Simulation summary

At the PBEsol level, ZrNbSi2 [P21/m] (remark: without LO-TO splitting) shows a highest phonon wavenumber at q = 0 (without LO–TO splitting) of 433 cm^-1.
At the MACE-MPA-0 (machine-learned potential) level, HfTiNS [R3m] shows a mean atomic volume of 13.3 Å³ per atom.
At the PET-OMAD-S (machine-learned potential) level, Cr4Ru [I4/m] (+2% biaxial strain in the (001) plane, other dimensions held) (remark: without LO-TO splitting) shows a highest phonon wavenumber at q = 0 (without LO–TO splitting) of 281 cm^-1.
According to rVV10, ordered HfS1.5Se0.5 [Pm] has a mean atomic volume of 23.6 Å³ per atom.
At the r2SCAN+D3(BJ)+SOC level, TiMo3S6Te2 [P3m1] shows a DOS within ~0.4 eV of E_F of 0.174 states/eV per atom.
Experiment gives Cu3Si (phase not stated) a resistivity of 53 μΩ cm (film, 293 K). At the PBEsol level, Cu3Si [P4/mmm] shows an ab-plane electron-phonon resistivity at 300 K of 5.183 uOhm cm, an e-ph resistivity at 300 K (I ∥ c) of 5.156 uOhm cm, a λ of 0.269 and a conduction-electron mean free path at 300 K of 15.29 nm.
At the r²SCAN level, BaSrO4 [Cmmm] (+1% biaxial strain in the (100) plane) (remark: doubtful: two programs disagree under PBEsol) shows an ε(0) of 20.4.
According to r2SCAN+D3(BJ)-ATM, Ga3GeCN3 [Pm] has a frequency of the lowest Γ-point optical mode (negative values denote imaginary frequencies) of 143.1 cm^-1, a relative permittivity ε_r (electronic contribution, averaged over directions) of 5.892 and an orientationally averaged refractive index in the long-wavelength limit of 2.427.
At the optB88-vdW level, ordered W0.5Mo0.5Si0.5Ge1.5 [Cm] (+0.5% [100] uniaxial strain) shows a DOS within ~0.2 eV of E_F of 0.205 states/eV per atom.
At the TPSS level, Si3C [Imm2] (-1.5% biaxial strain in the (001) plane) shows a DOS within ~0.2 eV of E_F of 0.156 states/eV per atom.
According to PBE0+SOC, Ca2TeI2 [R-3m] (in the unit cell of Sr2TeI2) has a theoretical energy gap of 4.06 eV.
According to r²SCAN, Ca2RuZn6 [P-3m1] has an E_form of -0.22 eV atom⁻¹.